First-principles data

* LaAgTiO4 (P4/nmm): GW (G₀W₀@r2SCAN) calculated least direct gap 3.38 eV, quasiparticle weight at valence top 0.75, quasiparticle weight at conduction bottom 0.81, calculated band gap with spin-orbit coupling 3.07 eV, calculated least direct gap with spin-orbit coupling 3.36 eV
* Cs3Ce2PuTe6 (C2/m): HSE06 calculated least direct gap 2.23 eV
* Bi12MnO20 (C2): HSE06 calculated least direct gap 2.54 eV, calculated band gap with spin-orbit coupling 2.47 eV
* CrCuSe4Zr (Imma): HSE06 calculated least direct gap 0.48 eV
* Cd2F9NiRb3 (P-3m1): HSE06 calculated least direct gap 5.25 eV
* CaMn2O4-type Mn3O4: HSE06 calculated least direct gap 2.56 eV
* RbBe2ScCl8 (R-3): HSE06 calculated least direct gap 4.45 eV, calculated band gap with spin-orbit coupling 4.41 eV
* CeCsLiTe3 (P21/m): HSE06 calculated least direct gap 1.41 eV, calculated band gap with spin-orbit coupling 1.02 eV, calculated least direct gap with spin-orbit coupling 1.08 eV